{"compound": "La₂Ta₂O₅Se₂", "space_group": "I4/mmm", "method": "MACE-MPA-0 (machine-learned potential)", "B_0 [GPa]": 79}
{"compound": "V₂TaNbO₈", "space_group": "Cmm2", "method": "WC", "electronic density of states near the Fermi level (within about 0.4 eV) [states/eV per atom]": 0.400, "degree of spin polarisation around E_F [%]": 96.83, "largest single-site spin moment (m_max) [μ_B]": 1.410}
{"compound": "Cu4TiTe4", "space_group": "I-42m", "method": "r2SCAN", "atomic volume [Å³/atom]": 24}
{"compound": "Sc₅Cu₅O₁₃", "space_group": "P1", "system": "Ag atom occupying a Cu lattice site (site 5 of 5), sublattice concentration 1/10", "method": "HSE06", "remark": "doubtful", "calculated largest E_g near the Fermi energy [eV]": 0.830, "calculated HOMO-LUMO energy gap ΔE_HL [eV]": 0.830, "net spin magnetisation per cell [μ_B]": 4, "largest single-site spin moment (m_max) [μ_B]": 0.694}
{"compound": "Sr₅Au₂Ga", "space_group": "Fmmm", "system": "Hg atom occupying a Ga lattice site, sublattice concentration 1/4", "method": "mBEEF", "electronic density of states near the Fermi level (within about 0.4 eV) [states/eV per atom]": 0.737}
{"compound": "Ca₅SbP₂", "space_group": "I4/mcm", "system": "neutral Sb antisite on the Ca site (3-fold site), pure-element reservoirs, 32-atom supercell", "method": "PBEsol", "energy of formation [eV]": 1.8}
{"compound": "Ba₃Mg₂ (101) surface", "space_group": "P4/mmm", "system": "film thickness 8.4 Å", "method": "r2SCAN", "mean NN distance [Å]": 3.666, "height difference between the highest and lowest nuclei in the film [Å]": 7.825, "shortest interatomic distance [Å]": 3.194}
{"compound": "ScPt₁₂Sn₃", "space_group": "P4/mmm", "system": "neutral Sc antisite on the Sn site (site 1 of 2), pure-element reservoirs, 32-atom supercell", "method": "PET-OMat-S (machine-learned potential)", "energy of formation [eV]": -2.7}
{"compound": "Sr2HfPtO6", "space_group": "C2/m", "system": "neutral Pt interstitial, 30-atom cell", "method": "DD-RSH-CAM", "calculated largest E_g near the Fermi energy [eV]": 3.043, "calculated HOMO-LUMO energy gap ΔE_HL [eV]": 3.043}
{"compound": "Mg₄Pt₃ (0001) surface", "space_group": "R3̄m", "system": "film thickness 21.2 Å", "method": "r2SCAN", "remark": "doubtful", "electronic density of states near the Fermi level (within about 0.2 eV) [states/eV per atom]": 0.325}
{"compound": "Y₆SiTe₃S₂", "space_group": "C2/m", "system": "neutral Si antisite on the Te site (site 2 of 2), pure-element reservoirs, 36-atom supercell", "method": "PET-OMat-S (machine-learned potential)", "energy of formation [eV]": 1.3}
{"compound": "Hf₂Zr₃N₄ (101̄0) surface", "space_group": "P3̄m1", "system": "film thickness 8.3 Å", "method": "BEEF-vdW", "calculated band gap [eV]": 0.0}
{"compound": "KH8N3", "space_group": "C2221", "system": "C substituting for N (3-fold site), 1 in 18", "method": "HSE06", "calculated largest E_g near the Fermi energy [eV]": 2.402, "calculated HOMO-LUMO energy gap ΔE_HL [eV]": 2.402, "net spin magnetisation per cell [μ_B]": 1, "largest single-site spin moment (m_max) [μ_B]": 0.214}
{"compound": "In₃AlSb₄ (100) surface", "space_group": "C2/m", "system": "film thickness 21.0 Å", "method": "LDA", "electronic density of states near the Fermi level (within about 0.2 eV) [states/eV per atom]": 0.506}
{"compound": "MgLuAlO₄ (112̄0) surface", "space_group": "R3m", "system": "film thickness 5.0 Å", "method": "HISS", "calculated smallest valence-to-conduction band gap at the same k-point [eV]": 5.298}
{"compound": "Pd₃NiSi₃Ge", "space_group": "Pm", "method": "PBEsol", "electronic density of states near the Fermi level (within about 0.4 eV) [states/eV per atom]": 0.289, "mixing enthalpy with respect to Pm Pd₃NiGe₄ and Pm Pd₃NiSi₄ [meV per atom]": 2.442}
{"compound": "Y₃PtAl₃Ge₂ (101̄0) surface", "space_group": "P6̄2m", "system": "film thickness 6.0 Å", "method": "LDA", "calculated band gap [eV]": 0.0}
{"compound": "TaNbW₆", "space_group": "P4/mmm", "system": "neutral W vacancy (site 1 of 3), supercell size: 32 atoms", "method": "r2SCAN+SOC", "electronic density of states near the Fermi level (within about 0.4 eV) [states/eV per atom]": 0.543}
{"compound": "InGa₃Al₂N₆", "space_group": "C222", "system": "neutral H at an interstitial site, pure-element reservoirs, 24-atom supercell", "method": "LDA", "remark": "doubtful: it includes the strain energy of another functional's geometry", "energy of formation [eV]": 2.3}
{"compound": "ScZr₄N₄", "space_group": "I4/m", "system": "Y atom occupying a Sc lattice site, sublattice concentration 1/4", "method": "r2SCAN", "a-axis length [Å]": 7.307, "c [Å]": 4.571, "average distance from the dopant site to its 4 nearest neighbors [Å]": 2.384, "change in cell volume per atom [%]": 1.157}
{"compound": "MnTe2", "space_group": "Pa-3", "system": "(001) surface, 12.6 Å film", "method": "BLYP", "electronic density of states near the Fermi level (within about 0.2 eV) [states/eV per atom]": 0.861, "degree of spin polarisation around E_F [%]": -56.37, "largest single-site spin moment (m_max) [μ_B]": 3.413}
{"compound": "TaRu₃Ge₂ (110) surface", "space_group": "P4/mmm", "system": "film thickness 8.5 Å", "method": "r2SCAN", "surface energy [J m⁻²]": 1.6}
{"compound": "Ca₄ZrPd₅", "space_group": "P4/mmm", "method": "mBEEF", "remark": "doubtful", "electronic density of states near the Fermi level (within about 0.2 eV) [states/eV per atom]": 0.380}
{"compound": "ZrNi₂Te₃", "space_group": "P2₁/m", "method": "rev-vdW-DF2", "atomic volume [Å³/atom]": 24}
{"compound": "Zr₅Pb₃Te", "space_group": "P6₃/mcm", "method": "PBEsol", "electronic density of states near the Fermi level (within about 0.4 eV) [states/eV per atom]": 0.510}
{"compound": "Sr₂PdZn", "space_group": "R3m", "system": "neutral Zn antisite on the Pd site, supercell size: 28 atoms", "method": "r2SCAN", "electronic density of states near the Fermi level (within about 0.4 eV) [states/eV per atom]": 0.638}
{"compound": "Ni₁₃Au₃", "space_group": "Amm2", "method": "TM", "remark": "doubtful: the average over energy may be far from the value at the Fermi level itself, and can even change the other way", "degree of spin polarisation around E_F [%]": -69.35}
{"compound": "Ti₅Zn₄Al", "space_group": "P4/mmm", "method": "PET-OMat-S (machine-learned potential)", "atomic volume [Å³/atom]": 16}
{"compound": "Pb₃SnS₂Se₂", "space_group": "Cmmm", "system": "neutral Se vacancy, pure-element reservoirs, 32-atom supercell", "method": "PET-OMat-S (machine-learned potential)", "energy of formation [eV]": 2.0}
{"compound": "Ta₂NbGa₂ (100) surface", "space_group": "P4/mbm", "system": "film thickness 13.7 Å", "method": "r2SCAN+SOC", "surface energy [J m⁻²]": 2.8}
{"compound": "Pb8S3Se3Te2", "space_group": "Pm", "system": "Sn substituting for Pb (site 1 of 8), 1 in 16", "method": "r2SCAN", "calculated largest E_g near the Fermi energy [eV]": 0.628, "calculated HOMO-LUMO energy gap ΔE_HL [eV]": 0.628}
{"compound": "LiSr2Fe2N3", "space_group": "C2/c", "method": "PBEsol+DMFT", "highest long-lived on-site d-electron moment in the paramagnetic (PM) phase [μ_B]": 2.160, "maximum short-time (τ = 0) d-shell moment [μ_B]": 2.529}